Computed values

Cu₃Pd₁₂SnS₇ [R3m] | r2SCANh | total magnetic moment per atom 0.00 Bohr magnetons per atom
Y₂AlSi [Amm2] | r²SCAN | total magnetic moment per atom 0.00 Bohr magnetons per atom
KAcONH [R3m] | r²SCAN | total magnetic moment per atom 0.00 Bohr magnetons per atom
Te₂SO₇ [Pmn2₁] | r2SCAN+rVV10 | total magnetic moment per atom 0.00 Bohr magnetons per atom